Computed values

SrGe2I6 (space group No. 12), +2% (001) biaxial strain
functional: B3LYP
calculated E_gap: 3.32 eV

rock-salt scandium monoselenide (space group No. 225), -1.5% (111) biaxial strain
functional: GW (G0W0 from PBEsol)
calculated E_gap: 0.00 eV

LiSeAsTe (space group No. 8)
functional: DFT-r2SCAN
formation energy per atom: -0.47 eV per atom

thallium hexachlorostannate (Tl2SnCl6) (space group No. 225), -1.5% (001) biaxial strain
functional: DFT (LDA)
remark: doubtful
harmonic mean of the directional hole effective masses: 1.210 m₀

Hf-Zr-Pt-Li compound Hf3Zr3PtLi (space group No. 146)
functional: HSE12s+SOC
DOS near EF (about ±0.2 eV): 0.879 states/eV per atom

Co-Cu compound Co6Cu (space group No. 12)
functional: SOGGA11
remark: doubtful: it includes the strain energy of another functional's geometry
formation energy per atom: 0.09 eV per atom

C2I4O2Pt2 (space group C2/c), -2.25% biaxial strain in the (001) plane, other dimensions held
functional: optB88-vdW
remark: doubtful
harmonic mean of the directional hole effective masses: 2.066 m₀

calcium cadmium sulfide CaCd2S3 (space group No. 12)
functional: HLE16
harmonic mean of the directional hole effective masses: 0.706 m₀